Relaxed structures from a DFT study of Cu substituting for Al at the coincidence interface of IrAl(110) with O-terminated α-quartz SiO2(0001)

They can include metastable forms and reference structures, such as a clean host or a free molecule. Learned potentials proposed many of the starting structures, and made any amorphous part.

A periodic cell (Al62CuIr63O72Si30), relaxed in r2SCAN with the first 38 atoms held:
228
Lattice="0 8.4671 0 -14.9678 0 0 -0.5509 -0.9643 24.3807" pbc="T T T"
Al -13.237 5.798 0.03
Ir -11.654 3.869 0.143
Al -4.306 5.952 0.079
Ir -8.662 8.091 0.149
Ir -5.742 3.913 0.219
Ir -14.893 3.962 0.206
Ir -8.649 4.043 0.19
Ir -2.746 4.045 0.237
Ir -14.695 8.234 0.212
Ir -11.917 8.236 0.198
Ir -2.844 8.154 0.217
Ir -5.69 8.269 0.213
Si -12.215 1.579 21.498
Si -9.733 5.807 21.552
Si -14.733 5.739 21.717
Si -7.29 1.727 21.75
Si -2.18 1.705 21.793
Si -4.706 5.992 21.775
O -13.592 0.952 21.983
O -0.994 4.904 22.312
O -10.976 5.304 22.412
O -5.91 1.82 22.624
O -8.476 5.984 22.592
O -3.346 6.146 22.655
O -8.473 1.477 22.832
O -11.264 1.665 22.831
O -3.3 1.253 22.92
O -0.937 1.65 22.893
O -5.817 5.534 22.92
O -13.713 5.913 22.992
Al -14.182 0.908 23.604
Al -2.096 5.154 23.636
Al -4.886 0.878 23.799
Al -7.585 5.045 23.811
Al -10.874 5.057 24.145
Al -10.785 0.637 24.218
Al -1.925 0.715 24.338
Al -7.863 0.76 24.372
Ir -8.779 1.663 2.15
Al -13.239 3.763 2.092
Al -10.242 3.79 2.137
Al -10.269 8.014 2.075
Al -1.266 8.019 2.147
Ir -14.768 1.713 2.202
Ir -11.746 1.671 2.185
Ir -5.779 1.688 2.21
Ir -2.782 1.677 2.188
Al -7.265 3.801 2.172
Al -4.266 3.779 2.193
Al -1.296 3.813 2.227
Ir -14.744 5.905 2.19
Ir -11.765 5.9 2.159
Ir -8.783 5.915 2.181
Ir -5.782 5.913 2.193
Ir -2.767 5.936 2.236
Al -13.278 8.04 2.214
Al -7.261 8.008 2.165
Al -4.277 8.041 2.221
Al -10.285 1.679 4.232
Al -7.275 1.678 4.244
Al -13.271 5.914 4.245
Al -10.262 5.916 4.238
Al -7.288 5.919 4.242
Al -13.255 1.69 4.252
Al -4.274 1.684 4.266
Al -1.288 1.687 4.254
Ir -14.748 3.794 4.313
Ir -11.767 3.802 4.281
Ir -8.773 3.778 4.277
Ir -5.78 3.798 4.297
Ir -2.783 3.801 4.309
Al -4.279 5.923 4.258
Al -1.268 5.926 4.28
Ir -14.761 8.042 4.309
Ir -11.764 8.015 4.281
Ir -8.782 8.037 4.272
Ir -5.781 8.025 4.298
Ir -2.771 8.034 4.315
Ir -8.762 5.902 6.343
Ir -14.761 1.67 6.394
Ir -11.767 1.673 6.362
Ir -8.78 1.68 6.35
Ir -5.774 1.664 6.361
Ir -2.779 1.682 6.371
Al -13.276 3.802 6.432
Al -10.275 3.794 6.405
Al -7.256 3.794 6.408
Al -4.299 3.797 6.403
Al -1.265 3.798 6.436
Ir -14.757 5.926 6.394
Ir -11.773 5.914 6.367
Ir -5.783 5.917 6.363
Ir -2.78 5.907 6.369
Al -10.28 8.03 6.386
Al -7.279 8.027 6.403
Al -4.262 8.028 6.426
Al -13.264 8.029 6.452
Al -1.299 8.035 6.457
Ir -8.758 3.798 8.444
Ir -2.817 3.816 8.423
Al -10.226 5.92 8.419
Ir -8.782 8.041 8.424
Al -13.247 1.712 8.485
Al -10.291 1.683 8.508
Al -7.267 1.697 8.459
Al -4.261 1.672 8.515
Al -1.315 1.689 8.55
Ir -14.784 3.822 8.516
Ir -11.751 3.808 8.459
Ir -5.749 3.8 8.464
Al -7.263 5.898 8.532
Al -4.284 5.937 8.495
Al -1.308 5.936 8.544
Ir -14.758 8.034 8.532
Ir -11.746 8.029 8.502
Ir -5.799 8.023 8.461
Ir -2.798 8.037 8.49
Al -13.309 5.904 8.559
Ir -11.667 5.875 10.428
Ir -5.768 1.643 10.479
Ir -14.723 1.698 10.478
Ir -11.77 1.689 10.524
Ir -8.78 1.683 10.495
Ir -8.776 5.948 10.53
Al -7.322 -0.4 10.607
Ir -2.859 1.455 10.632
Al -10.247 3.805 10.644
Ir -14.857 5.904 10.621
Ir -5.767 5.863 10.553
Ir -2.828 6.085 10.578
Ir -13.268 8.008 10.802
Ir -1.449 3.738 10.865
Cu -13.268 3.806 10.903
Ir -4.111 3.791 10.9
Al -7.211 3.632 11.148
Al -10.389 7.945 11.133
Al -4.498 7.901 11.332
Al -1.056 -0.368 11.352
Al -7.249 5.901 12.53
Al -9.799 1.637 12.631
Al -4.562 1.805 12.603
Al -12.838 5.953 12.569
Al -2.023 5.201 12.802
Al -1.031 2.276 12.901
O -10.372 -0.009 13.005
O -7.497 4.173 13.014
O -4.839 0.013 13.102
O -1.072 0.34 13.108
O -13.023 4.294 13.113
O -2.19 3.701 13.815
O -2.007 6.527 13.932
O -12.204 6.791 13.935
O -6.871 6.897 13.853
O -14.702 2.477 14.019
O -9.401 2.562 13.998
O -4.47 2.479 14.169
Si -11.171 -0.554 14.368
Si -5.822 -0.478 14.355
Si -13.715 3.658 14.438
Si -8.362 3.719 14.364
Si -1.335 7.879 14.473
O -6.652 0.791 14.904
Si -3.458 3.498 14.851
O -9.151 5.026 14.877
O -11.917 0.715 15.008
O -14.558 4.876 15.116
O -4.215 4.887 15.163
O -2.229 0.434 15.364
O -15.039 7.441 15.411
O -10.024 7.418 15.402
O -12.614 3.156 15.532
O -7.315 3.252 15.502
O -4.901 7.405 15.542
Si -6.885 1.822 16.126
Si -9.479 6.058 16.082
Si -12.063 1.793 16.2
O -2.786 2.916 16.192
Si -14.573 6.077 16.182
Si -4.481 6.034 16.272
Si -2.189 1.473 16.604
O -13.119 6.3 16.842
O -10.617 2.022 16.886
O -8.128 6.329 16.927
O -5.526 2.008 16.978
O -8.067 1.276 17.08
O -0.694 1.692 17.125
O -10.611 5.465 17.068
O -3.129 6.307 17.089
O -13.081 1.238 17.337
O -5.629 5.58 17.313
O -0.628 5.65 17.373
O -3.174 0.943 17.767
Si -9.468 1.447 17.863
Si -11.995 5.738 17.86
Si -7.076 5.742 18
Si -2.029 5.808 18.145
Si -14.454 1.433 18.156
Si -4.632 1.48 18.211
O -9.863 0.004 18.471
O -12.437 4.339 18.533
O -7.523 4.291 18.547
O -5.369 0.225 18.875
O -2.512 4.438 18.869
O -14.81 0.104 19.009
O -11.802 6.831 19.032
O -9.296 2.466 19.104
O -14.354 2.685 19.172
O -4.462 2.678 19.281
O -7.008 6.723 19.292
O -1.9 6.922 19.297
Si -10.802 -0.546 19.672
Si -8.43 3.663 19.728
Si -13.304 3.766 19.768
Si -6.219 -0.535 19.994
Si -0.923 -0.506 20.036
Si -3.506 3.78 19.954
O -11.6 0.689 20.305
O -9.393 4.776 20.352
O -14.105 4.987 20.445
O -4.479 4.88 20.638
O -7.23 0.479 20.721
O -1.899 0.634 20.65
O -12.377 3.069 20.883
O -7.481 3.096 20.919
O -9.943 7.249 20.853
O -2.619 3.079 21.118
O -5.177 7.373 21.113
O -15.156 7.22 21.252

A periodic cell (Al62CuIr63O72Si30), relaxed in r2SCAN with the first 38 atoms held:
228
Lattice="0 8.4671 0 -14.9678 0 0 -0.5509 -0.9643 24.3807" pbc="T T T"
Al -13.237 5.798 0.03
Ir -11.654 3.869 0.143
Al -4.306 5.952 0.079
Ir -8.662 8.091 0.149
Ir -5.742 3.913 0.219
Ir -14.893 3.962 0.206
Ir -8.649 4.043 0.19
Ir -2.746 4.045 0.237
Ir -14.695 8.234 0.212
Ir -11.917 8.236 0.198
Ir -2.844 8.154 0.217
Ir -5.69 8.269 0.213
Si -12.215 1.579 21.498
Si -9.733 5.807 21.552
Si -14.733 5.739 21.717
Si -7.29 1.727 21.75
Si -2.18 1.705 21.793
Si -4.706 5.992 21.775
O -13.592 0.952 21.983
O -0.994 4.904 22.312
O -10.976 5.304 22.412
O -5.91 1.82 22.624
O -8.476 5.984 22.592
O -3.346 6.146 22.655
O -8.473 1.477 22.832
O -11.264 1.665 22.831
O -3.3 1.253 22.92
O -0.937 1.65 22.893
O -5.817 5.534 22.92
O -13.713 5.913 22.992
Al -14.182 0.908 23.604
Al -2.096 5.154 23.636
Al -4.886 0.878 23.799
Al -7.585 5.045 23.811
Al -10.874 5.057 24.145
Al -10.785 0.637 24.218
Al -1.925 0.715 24.338
Al -7.863 0.76 24.372
Al -13.233 3.768 2.089
Al -10.233 3.795 2.133
Al -10.261 8.019 2.075
Al -1.264 8.025 2.146
Ir -14.762 1.718 2.198
Ir -11.736 1.676 2.18
Ir -8.769 1.667 2.151
Ir -5.772 1.692 2.214
Ir -2.778 1.681 2.192
Al -7.257 3.806 2.173
Al -4.263 3.785 2.194
Al -1.294 3.819 2.226
Ir -14.739 5.91 2.185
Ir -11.755 5.906 2.152
Ir -8.771 5.92 2.181
Ir -5.774 5.918 2.199
Ir -2.763 5.942 2.238
Al -13.272 8.047 2.213
Al -7.254 8.014 2.168
Al -4.273 8.047 2.225
Al -13.242 1.696 4.245
Al -10.272 1.686 4.23
Al -13.256 5.923 4.233
Al -10.247 5.924 4.232
Al -7.263 1.686 4.251
Al -4.264 1.692 4.273
Al -1.276 1.696 4.253
Ir -14.735 3.803 4.302
Ir -11.754 3.809 4.269
Ir -8.76 3.787 4.276
Ir -5.768 3.807 4.304
Ir -2.776 3.811 4.312
Al -7.275 5.928 4.252
Al -4.269 5.933 4.267
Al -1.262 5.936 4.278
Ir -11.749 8.022 4.275
Ir -8.769 8.044 4.277
Ir -5.77 8.035 4.309
Ir -2.76 8.043 4.322
Ir -14.751 8.05 4.302
Ir -8.753 5.914 6.348
Ir -14.741 1.684 6.384
Ir -11.748 1.684 6.352
Ir -8.768 1.69 6.354
Ir -5.758 1.679 6.372
Ir -2.762 1.698 6.377
Al -13.255 3.808 6.415
Al -10.258 3.803 6.394
Al -7.244 3.807 6.409
Al -4.284 3.812 6.424
Al -1.247 3.81 6.418
Ir -14.736 5.935 6.374
Ir -11.753 5.921 6.351
Ir -5.765 5.928 6.38
Ir -2.764 5.921 6.384
Al -13.244 8.043 6.427
Al -10.264 8.04 6.396
Al -7.269 8.039 6.417
Al -4.242 8.042 6.441
Al -1.279 8.05 6.466
Ir -11.731 3.808 8.436
Ir -8.752 3.814 8.438
Ir -2.773 3.829 8.433
Al -10.235 5.937 8.443
Ir -8.769 8.05 8.442
Al -13.225 1.723 8.496
Al -10.282 1.687 8.522
Al -7.269 1.704 8.458
Al -4.237 1.691 8.515
Al -1.268 1.696 8.54
Ir -14.758 3.83 8.489
Ir -5.751 3.811 8.48
Al -13.269 5.912 8.515
Al -7.261 5.917 8.527
Al -4.265 5.951 8.527
Al -1.247 5.955 8.519
Ir -11.752 8.045 8.483
Ir -5.78 8.042 8.48
Ir -14.702 8.052 8.511
Ir -2.767 8.063 8.518
Ir -11.724 5.838 10.444
Ir -14.697 1.725 10.509
Ir -8.775 1.684 10.501
Ir -5.764 1.745 10.466
Ir -5.811 5.821 10.543
Ir -8.768 5.972 10.529
Ir -2.703 6.101 10.527
Ir -2.793 1.551 10.625
Ir -11.742 1.755 10.585
Al -10.209 3.845 10.638
Ir -14.741 5.904 10.58
Al -7.243 -0.372 10.652
Ir -4.066 3.85 10.842
Cu -4.395 7.977 10.845
Ir -13.241 -0.41 10.862
Ir -1.409 3.787 10.867
Al -7.249 3.641 11.189
Al -13.288 3.763 11.185
Al -10.41 7.909 11.152
Al -1.063 -0.357 11.342
Al -4.564 1.527 12.598
Al -10.006 1.67 12.59
Al -7.334 5.903 12.561
Al -12.858 6.086 12.585
Al -2.062 5.175 12.803
Al -1.067 2.251 12.88
O -10.359 -0.046 13.014
O -7.546 4.161 13.021
O -13.128 4.303 12.999
O -1.099 0.325 13.115
O -4.896 -0.065 13.233
O -2.218 3.676 13.803
O -9.502 2.58 13.942
O -2.011 6.494 13.925
O -6.942 6.836 13.913
O -14.73 2.484 14.002
O -4.523 2.501 14.016
O -12.144 6.717 14.012
Si -5.888 -0.531 14.415
Si -13.738 3.653 14.41
Si -8.43 3.692 14.354
Si -11.129 7.885 14.392
Si -1.364 7.854 14.47
Si -3.53 3.464 14.789
O -9.196 5.008 14.888
O -11.907 0.688 15.001
O -6.75 0.724 14.973
O -14.511 4.904 15.081
O -4.268 4.857 15.142
O -2.265 0.384 15.376
O -12.579 3.151 15.428
O -15.051 7.435 15.402
O -9.983 7.427 15.437
O -7.398 3.203 15.492
O -5.017 7.348 15.649
Si -6.942 1.796 16.149
O -2.884 2.859 16.135
Si -9.465 6.047 16.101
Si -12.074 1.794 16.164
Si -14.571 6.083 16.18
Si -4.518 5.971 16.293
Si -2.248 1.451 16.591
O -10.652 2.026 16.893
O -13.125 6.311 16.854
O -8.1 6.289 16.931
O -5.568 2.016 16.974
O -0.76 1.722 17.12
O -10.61 5.48 17.093
O -3.135 6.253 17.061
O -8.099 1.289 17.152
O -13.145 1.283 17.27
O -0.632 5.617 17.348
O -5.61 5.469 17.377
O -3.218 0.929 17.768
Si -9.517 1.446 17.89
Si -12.002 5.737 17.871
Si -7.07 5.691 18.021
Si -14.5 1.453 18.127
Si -2.034 5.785 18.127
Si -4.674 1.48 18.205
O -9.911 -0.011 18.464
O -7.566 4.249 18.547
O -12.457 4.328 18.515
O -5.415 0.227 18.869
O -2.512 4.422 18.866
O -14.833 0.113 18.976
O -9.368 2.454 19.146
O -11.828 6.808 19.064
O -14.374 2.687 19.162
O -4.481 2.674 19.279
O -7.007 6.686 19.308
O -1.898 6.915 19.266
Si -10.823 -0.561 19.683
Si -8.468 3.642 19.738
Si -13.315 3.758 19.76
Si -3.516 3.772 19.948
Si -6.235 -0.549 19.997
Si -0.93 -0.51 20.016
O -11.614 0.679 20.308
O -9.408 4.776 20.354
O -14.107 4.978 20.448
O -4.477 4.877 20.64
O -7.241 0.465 20.735
O -1.9 0.626 20.653
O -12.38 3.062 20.869
O -7.497 3.088 20.917
O -9.943 7.25 20.856
O -2.625 3.073 21.113
O -5.176 7.372 21.109
O -15.152 7.214 21.226

A periodic cell (Al62CuIr63O72Si30), relaxed in r2SCAN with the first 38 atoms held:
228
Lattice="0 8.4671 0 -14.9678 0 0 -0.5509 -0.9643 24.3807" pbc="T T T"
Al -13.237 5.798 0.03
Ir -11.654 3.869 0.143
Al -4.306 5.952 0.079
Ir -8.662 8.091 0.149
Ir -5.742 3.913 0.219
Ir -14.893 3.962 0.206
Ir -8.649 4.043 0.19
Ir -2.746 4.045 0.237
Ir -14.695 8.234 0.212
Ir -11.917 8.236 0.198
Ir -2.844 8.154 0.217
Ir -5.69 8.269 0.213
Si -12.215 1.579 21.498
Si -9.733 5.807 21.552
Si -14.733 5.739 21.717
Si -7.29 1.727 21.75
Si -2.18 1.705 21.793
Si -4.706 5.992 21.775
O -13.592 0.952 21.983
O -0.994 4.904 22.312
O -10.976 5.304 22.412
O -5.91 1.82 22.624
O -8.476 5.984 22.592
O -3.346 6.146 22.655
O -8.473 1.477 22.832
O -11.264 1.665 22.831
O -3.3 1.253 22.92
O -0.937 1.65 22.893
O -5.817 5.534 22.92
O -13.713 5.913 22.992
Al -14.182 0.908 23.604
Al -2.096 5.154 23.636
Al -4.886 0.878 23.799
Al -7.585 5.045 23.811
Al -10.874 5.057 24.145
Al -10.785 0.637 24.218
Al -1.925 0.715 24.338
Al -7.863 0.76 24.372
Al -13.235 3.765 2.091
Al -10.235 3.792 2.135
Al -10.263 8.016 2.075
Al -1.264 8.021 2.147
Ir -14.763 1.714 2.202
Ir -11.738 1.672 2.183
Ir -8.771 1.664 2.153
Ir -5.774 1.689 2.213
Ir -2.778 1.678 2.192
Al -7.259 3.803 2.173
Al -4.263 3.781 2.194
Al -1.294 3.815 2.227
Ir -14.739 5.907 2.189
Ir -11.757 5.902 2.156
Ir -8.774 5.917 2.182
Ir -5.776 5.914 2.197
Ir -2.763 5.939 2.238
Al -13.273 8.043 2.213
Al -7.256 8.01 2.167
Al -4.273 8.043 2.223
Al -13.244 1.691 4.249
Al -10.273 1.681 4.234
Al -13.26 5.917 4.24
Al -10.249 5.918 4.236
Al -7.279 5.922 4.25
Al -7.264 1.681 4.252
Al -4.268 1.688 4.272
Al -1.28 1.691 4.255
Ir -14.739 3.797 4.31
Ir -11.756 3.804 4.273
Ir -8.761 3.781 4.278
Ir -5.771 3.801 4.303
Ir -2.777 3.805 4.312
Al -4.272 5.926 4.264
Al -1.261 5.929 4.279
Ir -14.753 8.044 4.308
Ir -11.752 8.016 4.278
Ir -8.771 8.039 4.277
Ir -5.772 8.028 4.305
Ir -2.763 8.037 4.322
Ir -14.748 1.676 6.391
Ir -11.752 1.676 6.356
Ir -8.767 1.682 6.358
Ir -5.759 1.669 6.374
Ir -2.769 1.693 6.379
Al -13.258 3.8 6.418
Al -10.258 3.795 6.398
Al -7.242 3.797 6.414
Al -4.282 3.803 6.418
Al -1.258 3.801 6.431
Ir -14.746 5.925 6.391
Ir -11.756 5.913 6.357
Ir -8.753 5.906 6.351
Ir -5.77 5.921 6.373
Ir -2.765 5.91 6.377
Al -13.248 8.033 6.436
Al -10.269 8.032 6.393
Al -7.268 8.031 6.415
Al -4.252 8.034 6.432
Al -1.281 8.04 6.461
Ir -11.733 3.799 8.439
Ir -8.745 3.805 8.446
Al -10.231 5.926 8.446
Ir -8.771 8.042 8.434
Al -13.223 1.706 8.498
Al -10.276 1.681 8.516
Al -7.252 1.701 8.474
Al -4.236 1.677 8.543
Al -1.296 1.685 8.538
Ir -14.758 3.809 8.5
Ir -5.73 3.805 8.477
Ir -2.783 3.829 8.463
Al -13.273 5.905 8.522
Al -7.252 5.904 8.537
Al -4.27 5.947 8.504
Al -1.277 5.953 8.545
Ir -14.713 8.041 8.525
Ir -11.747 8.036 8.489
Ir -5.783 8.029 8.473
Ir -2.78 8.049 8.485
Ir -11.718 5.828 10.45
Ir -14.725 1.742 10.488
Ir -8.773 1.682 10.501
Ir -5.745 1.653 10.498
Ir -8.763 5.952 10.535
Al -7.305 -0.395 10.623
Ir -11.732 1.731 10.575
Al -10.214 3.829 10.641
Ir -14.758 5.845 10.58
Ir -5.761 5.862 10.562
Ir -2.806 6.141 10.586
Ir -2.77 1.433 10.672
Ir -13.244 -0.424 10.838
Ir -1.434 3.8 10.825
Ir -4.069 3.796 10.883
Al -7.213 3.625 11.172
Al -13.257 3.73 11.212
Al -10.413 7.896 11.169
Al -0.958 -0.426 11.385
Al -4.501 7.905 11.363
Al -7.241 5.897 12.55
Al -9.995 1.673 12.596
Al -4.507 1.801 12.633
Al -12.862 6.067 12.593
Cu -1.111 2.118 12.683
Al -2.236 5.308 12.856
O -10.361 -0.039 13.018
O -7.515 4.169 13.013
O -13.142 4.298 12.992
O -4.826 0.015 13.125
O -0.849 0.032 13.098
O -2.423 3.881 13.799
O -9.496 2.613 13.928
O -6.838 6.884 13.865
O -14.753 2.444 13.991
O -12.167 6.744 14.003
O -2.195 6.553 14.057
O -4.591 2.508 14.178
Si -8.421 3.72 14.342
Si -11.151 -0.562 14.395
Si -5.819 -0.468 14.381
Si -13.805 3.622 14.396
Si -1.355 7.847 14.5
O -6.692 0.783 14.899
Si -3.593 3.561 14.853
O -9.168 5.054 14.861
O -11.916 0.718 14.988
O -14.537 4.917 15.05
O -4.442 4.883 15.239
O -2.211 0.533 15.266
O -12.614 3.176 15.432
O -10.01 7.44 15.442
O -7.405 3.229 15.491
O -15.132 7.403 15.53
O -4.919 7.453 15.6
Si -6.938 1.814 16.117
Si -9.478 6.06 16.094
Si -12.098 1.821 16.156
O -2.866 2.967 16.168
Si -14.598 6.032 16.21
Si -4.516 6.068 16.322
Si -2.231 1.531 16.536
O -10.667 2.039 16.882
O -13.141 6.269 16.862
O -8.125 6.315 16.937
O -5.597 2.023 16.991
O -8.121 1.257 17.063
O -0.764 1.761 17.139
O -10.616 5.462 17.07
O -3.102 6.276 17.052
O -13.149 1.288 17.271
O -0.622 5.519 17.394
O -5.61 5.678 17.444
O -3.224 0.939 17.677
Si -9.513 1.452 17.851
Si -12.001 5.723 17.866
Si -7.093 5.76 18.047
Si -14.504 1.463 18.128
Si -2.03 5.769 18.134
Si -4.662 1.467 18.182
O -9.901 0.008 18.461
O -12.43 4.319 18.537
O -7.527 4.292 18.559
O -5.388 0.202 18.854
O -2.548 4.427 18.878
O -14.832 0.121 18.977
O -11.811 6.814 19.042
O -9.315 2.47 19.092
O -14.363 2.685 19.178
O -4.471 2.641 19.283
O -7.08 6.733 19.347
O -1.886 6.909 19.265
Si -10.816 -0.554 19.673
Si -8.444 3.657 19.727
Si -13.307 3.758 19.77
Si -6.228 -0.537 19.994
Si -0.927 -0.509 20.013
Si -3.533 3.759 19.956
O -11.609 0.682 20.308
O -9.405 4.771 20.355
O -14.099 4.981 20.452
O -7.225 0.485 20.726
O -1.902 0.625 20.654
O -4.5 4.857 20.656
O -12.377 3.067 20.887
O -7.497 3.093 20.921
O -9.946 7.249 20.853
O -2.631 3.075 21.122
O -5.174 7.37 21.104
O -15.153 7.216 21.231

A slab (Al62CuIr63O72Si30), relaxed in r2SCAN with the first 38 atoms held:
228
Lattice="0 8.4671 0 -14.9678 0 0 0 0 37.18" pbc="T T F"
Si -12.215 1.579 15.008
Si -9.733 5.807 15.061
Si -14.733 5.739 15.227
Si -7.29 1.727 15.259
Si -2.18 1.705 15.303
Si -4.706 5.992 15.285
O -13.592 0.952 15.493
O -0.994 4.904 15.822
O -10.976 5.304 15.922
O -5.91 1.82 16.134
O -8.476 5.984 16.102
O -3.346 6.146 16.165
O -8.473 1.477 16.342
O -11.264 1.665 16.34
O -3.3 1.253 16.43
O -0.937 1.65 16.403
O -5.817 5.534 16.43
O -13.713 5.913 16.502
Al -14.182 0.908 17.114
Al -2.096 5.154 17.146
Al -4.886 0.878 17.309
Al -7.585 5.045 17.321
Al -10.785 0.637 17.728
Al -10.874 5.057 17.655
Al -1.925 0.715 17.847
Al -7.863 0.76 17.882
Al -13.788 4.834 17.921
Ir -12.205 2.905 18.034
Al -4.857 4.988 17.969
Ir -9.213 7.127 18.039
Ir -6.293 2.949 18.109
Ir -0.476 2.998 18.096
Ir -9.199 3.079 18.081
Ir -3.297 3.081 18.127
Ir -3.395 7.19 18.108
Ir -12.468 7.272 18.088
Ir -6.241 7.305 18.103
Ir -0.278 7.27 18.103
O -8.785 2.971 6.512
O -11.351 7.251 6.538
O -6.069 7.25 6.507
O -13.939 2.916 6.642
O -3.563 3.072 6.627
O -1.345 7.321 6.619
O -4.603 2.248 7.548
O -7.072 6.501 7.525
O -12.172 6.41 7.646
O -2.258 6.449 7.624
O -9.66 2.237 7.652
O -14.809 2.133 7.753
Si -8.687 3.484 8.042
Si -11.263 7.683 8.095
Si -6.127 7.716 8.053
Si -13.859 3.381 8.19
Si -3.712 3.446 8.192
Si -1.346 7.669 8.198
O -6.768 0.634 8.503
O -9.304 4.87 8.515
O -11.971 0.527 8.652
O -14.519 4.74 8.696
O -4.416 4.788 8.687
O -2.05 0.505 8.784
O -7.414 3.149 8.977
O -9.952 7.38 8.989
O -12.582 3.052 9.117
O -4.96 7.346 9.104
O -0.108 7.288 9.157
O -2.58 3.049 9.272
Si -6.921 1.759 9.642
Si -9.425 6 9.655
Si -12.03 1.679 9.776
Si -14.522 5.912 9.802
Si -4.468 5.963 9.783
Si -2.072 1.651 9.912
O -10.563 1.951 10.393
O -5.515 2.027 10.404
O -13.037 6.183 10.368
O -3.011 6.205 10.443
O -7.993 6.26 10.367
O -0.61 1.881 10.55
O -8.012 1.25 10.715
O -10.497 5.494 10.754
O -13.053 1.204 10.943
O -0.545 5.467 11.014
O -5.508 5.553 10.954
O -3.106 1.201 11.082
Si -9.444 1.414 11.432
Si -11.935 5.699 11.453
Si -7.002 5.727 11.534
Si -4.589 1.521 11.633
Si -2.013 5.74 11.629
Si -14.474 1.467 11.661
O -9.86 8.439 12.019
O -12.39 4.293 12.091
O -7.498 4.297 12.092
O -5.233 0.208 12.311
O -2.578 4.406 12.345
O -14.94 0.131 12.438
O -9.312 2.477 12.638
O -11.836 6.824 12.605
O -14.355 2.675 12.725
O -1.956 6.907 12.741
O -4.505 2.667 12.771
O -6.984 6.783 12.764
Si -10.816 7.914 13.217
Si -8.434 3.673 13.255
Si -13.298 3.753 13.312
Si -6.14 7.972 13.447
Si -3.545 3.759 13.459
Si -0.985 7.943 13.508
O -11.605 0.706 13.804
O -9.402 4.804 13.839
O -14.095 4.983 13.963
O -7.147 0.54 14.161
O -1.943 0.605 14.17
O -4.499 4.86 14.162
O -12.371 3.077 14.431
O -9.95 7.266 14.4
O -7.51 3.116 14.464
O -2.626 3.065 14.602
O -5.147 7.372 14.591
O -0.203 7.199 14.694
Ir -9.325 0.697 20.049
Al -13.788 2.797 19.975
Al -10.786 2.826 20.023
Ir -12.31 4.935 20.048
Al -10.814 7.048 19.96
Al -1.824 7.051 20.031
Ir -12.287 0.705 20.073
Ir -6.333 0.721 20.111
Ir -3.339 0.712 20.081
Ir -0.351 0.746 20.087
Al -7.811 2.837 20.065
Al -4.823 2.813 20.084
Al -1.851 2.847 20.113
Ir -6.334 4.949 20.098
Ir -0.328 4.941 20.076
Ir -9.326 4.951 20.08
Ir -3.325 4.969 20.133
Al -7.812 7.043 20.06
Al -13.823 7.073 20.099
Al -4.83 7.075 20.114
Al -13.794 0.722 22.123
Al -10.827 0.712 22.128
Al -7.829 0.711 22.143
Al -1.841 0.718 22.132
Al -13.818 4.945 22.124
Al -10.802 4.949 22.127
Al -4.83 0.715 22.163
Ir -12.31 2.836 22.162
Ir -9.317 2.814 22.181
Ir -6.333 2.831 22.212
Ir -3.34 2.833 22.202
Ir -0.327 2.824 22.192
Al -7.836 4.953 22.158
Al -4.835 4.953 22.162
Al -1.821 4.954 22.165
Ir -12.302 7.047 22.167
Ir -9.33 7.069 22.183
Ir -6.334 7.058 22.21
Ir -3.325 7.059 22.213
Ir -0.344 7.074 22.184
Ir -12.311 4.944 24.249
Ir -12.308 0.708 24.256
Ir -9.325 0.711 24.281
Ir -6.341 0.699 24.283
Ir -3.33 0.698 24.258
Ir -0.325 0.705 24.256
Al -13.805 2.833 24.292
Al -10.822 2.829 24.275
Al -7.817 2.834 24.313
Al -4.828 2.827 24.305
Al -1.83 2.823 24.289
Ir -9.321 4.939 24.276
Ir -3.33 4.932 24.291
Ir -0.338 4.948 24.272
Ir -6.325 4.952 24.305
Al -13.801 7.059 24.269
Al -10.826 7.064 24.297
Al -7.841 7.059 24.304
Al -4.818 7.054 24.314
Al -1.828 7.058 24.321
Ir -12.292 2.836 26.344
Ir -0.34 2.829 26.348
Al -13.807 0.729 26.393
Al -10.829 0.714 26.408
Al -7.834 0.719 26.426
Al -4.857 0.697 26.375
Al -1.782 0.691 26.37
Ir -3.325 2.748 26.361
Ir -9.327 2.845 26.372
Ir -6.323 2.831 26.379
Al -13.8 4.935 26.391
Al -7.827 4.944 26.447
Al -1.876 4.938 26.436
Al -10.832 4.956 26.385
Ir -12.336 7.068 26.373
Ir -9.338 7.054 26.384
Ir -6.344 7.057 26.393
Ir -3.328 7.072 26.376
Ir -0.292 7.058 26.372
Al -4.777 4.926 26.451
Ir -3.315 0.632 28.383
Ir -9.367 0.742 28.438
Ir -12.317 0.826 28.415
Ir -12.32 4.882 28.424
Ir -0.314 4.913 28.412
Ir -6.258 0.751 28.469
Ir -0.366 0.816 28.459
Al -7.811 2.776 28.542
Ir -9.347 4.978 28.493
Ir -6.325 4.984 28.503
Al -13.828 2.83 28.594
Ir -3.332 5.232 28.55
Al -10.966 7.05 28.648
Al -4.928 7.114 28.648
Al -1.606 7.099 28.648
Al -7.838 7.184 28.562
Al -10.808 2.867 28.685
Ir -1.994 2.953 28.747
Ir -4.66 2.946 28.765
Ir -13.805 7.155 28.818
Cu -10.859 0.479 30.397
Al -4.742 1.176 30.421
Al -1.887 1.198 30.422
Al -7.858 4.989 30.359
Al -13.782 5.369 30.359
Al -3.31 3.647 30.674
